When wz-Zn0.67Mg0.33O with a cation-site Be concentration of 4.17% (zero stress, single Zn30Mg16Be2O48 SQS, monodomain state) is calculated with PBEsol (remark: the same calculation in r2SCAN+rVV10 missed its lab check), the d33 is 14.0 pm/V, the d31 is -6.5 pm/V, the d15 is -10.9 pm/V and the effective piezoelectric coefficient d33,f of a clamped film along c is 7.05 pm/V.

When Sr-Si co-doped wurtzite GaN with 25% Sr and 25% Si on the cation sites (zero stress, single Ga24Sr12Si12N48 SQS, monodomain state) is calculated with HSE06 (remark: the same calculation in r2SCAN+rVV10 missed its lab check; functionals disagree widely), the d33 is 0.7 pm/V and the effective piezoelectric coefficient d33,f of a clamped film along c is -0.43 pm/V.

When Ga-Gd co-doped wurtzite AlN with 4.17% Ga and 4.17% Gd on the cation sites (zero stress, single Al44Ga2Gd2N48 SQS, monodomain state) is calculated with LDA (remark: the same calculation in r2SCAN+rVV10 missed its lab check), the d33 is 6.6 pm/V, the d31 is -2.8 pm/V, the d15 is -3.7 pm/V and the effective piezoelectric coefficient d33,f of a clamped film along c is 4.70 pm/V.

When Pca2_1 HfO2:Mg with 3.12% Mg on the cation sublattice and 1.56% compensating plus 1.56% uncompensated V_O on the O sublattice (zero stress, single Hf31MgO62 SQS, single domain, axis 1 ∥ long axis, axis 3 ∥ P (fluorite reference)) is calculated with LDA (remark: not checked against measurements), the d33 is -2.7 pm/V, the d31 is -0.9 pm/V, the d32 is -1.8 pm/V, the d15 is -1.4 pm/V, the d24 is 8.4 pm/V and the effective piezoelectric coefficient d33,f of a clamped film along c is -3.69 pm/V.